Q: What does DFT-r2SCAN give for Ti₄NbIn₃ (space group Cmmm)?
A: The volume is 18 Å³ per atom.